Compound	Symmetry	Method	Calculated band gap [eV]
tetragonal GeHf₂O₈Si	I4̄m2	PBE0@PBE	7.62